Calculated properties

DFT-r2SCAN run on BeP2N4 (R-3), at 300 K finished: cubic anharmonic force as a percentage of the harmonic force at classical thermal displacements = 10, percent of heat-carrying phonon scattering due to four-phonon processes = 1, wave-like tunneling share of κL in percent = 1
DFT-r2SCAN run on Ba2Cu2IrO6 (No. 166) (remark: has imaginary modes; may be too low, without LO-TO splitting) finished: frequency of the highest phonon mode = 686 cm⁻¹
r2SCAN+rVV10 run on Rb4LaCe3S8 (R-3m), at 300 K finished: phonon frequency at 50% of cumulative κ_lat (grain size 100 nm) = 57 cm⁻¹, phonon frequency at 90% of cumulative κ_lat (grain size 100 nm) = 111 cm⁻¹
DFT-r2SCAN run on ZnTi(BO3)2 (No. 14), at a temperature of 300 K finished: lattice thermal conductivity κL of an individual 100 nm crystallite along the a axis = 2.9 W/mK, intragrain lattice thermal conductivity along b for a grain size of 100 nm = 2.6 W/mK, lattice thermal conductivity along the c axis within a single 100 nm grain = 3.0 W/mK
DFT-r2SCAN run on SrBi2O6 (No. 193), at a temperature of 600 K finished: lattice thermal conductivity = 2.8 W/mK, lattice thermal conductivity κ_pure of isotopically pure material = 2.8 W/mK, polycrystalline lattice thermal conductivity (100 nm grain size) = 2.1 W/mK, phonon thermal diffusivity Dph = 1.2 mm²/s, constant-volume heat capacity = 2.40 MJ/(m³ K), heat-capacity-weighted mean anharmonic linewidth relative to frequency (%) = 3.1
r2SCAN+U run on CaCo3V4O12 (No. 1) finished: vibrational Helmholtz free energy at 50 K = 66 meV per atom, vibrational Helmholtz free energy at 100 K = 64 meV per atom, vibrational Helmholtz free energy at 200 K = 56 meV per atom, vibrational Helmholtz free energy at 298 K = 40 meV per atom, vibrational Helmholtz free energy at 600 K = -44 meV per atom, vibrational Helmholtz free energy at 1000 K = -211 meV per atom
DFT-HSE06 run on TlDyS2 (R-3m) finished: high-frequency dielectric constant = 6.41, n = 2.53, n_max − n_min = 0.118, reflectivity below the band gap = 0.188, electronic polarisability = 15.7 Å³ per formula unit
r2SCAN+SOC run on LaV3O9 (No. 11), free holes (remark: The holes are so heavy that they may hop rather than move in bands, which the calculation assumes) finished: peak relaxation-time-normalized power factor at 300 K = 10 ×10¹⁰ W/(m K² s), peak relaxation-time-normalized power factor at 600 K = 11 ×10¹⁰ W/(m K² s), peak relaxation-time-normalized power factor at 900 K = 11 ×10¹⁰ W/(m K² s)
DFT-r2SCAN run on Co4MnS8 (No. 12) finished: root-mean-square displacement of cobalt atoms along a at 298 K = 0.095 Å, rms displacement of Co along the b axis at 298 K = 0.071 Å, rms thermal displacement of Co atoms parallel to c at 298 K = 0.080 Å, root-mean-square displacement of manganese atoms along a at 298 K = 0.082 Å, rms displacement of Mn along the b axis at 298 K = 0.084 Å, rms thermal displacement of Mn atoms parallel to c at 298 K = 0.081 Å
r2SCAN+rVV10 run on Ba2P2S6 (No. 14), at a temperature of 600 K finished: phonon frequency at 50% of cumulative κ_lat (grain size 100 nm) = 32 cm⁻¹, phonon frequency at 90% of cumulative κ_lat (grain size 100 nm) = 77 cm⁻¹
DFT-r2SCAN run on Ba2CaSeO6 (Fm-3m) finished: volume = 14 Å³/atom
DFT-r2SCAN run on RbInP2O7 (No. 14) finished: specific heat capacity at constant volume cV (T = 298 K) = 0.493 J/(g K)